First-principles data

| compound | symmetry | theory | magnetic moment per atom [μ_B/atom] |
|---|---|---|---|
| Zn₅Ga₁₀Se₁₂S₈ | #121 | r2SCAN+rVV10 | 0.0 |
| Sr5Bi2Te2 | R3 | r2SCAN+rVV10 | 0.0 |
| LiTi₄S₈ | #216 | r2SCAN meta-GGA | 0.0 |
| Ba₅In₃HfTa₃O₁₈ | #156 | r2SCAN meta-GGA | 0.0 |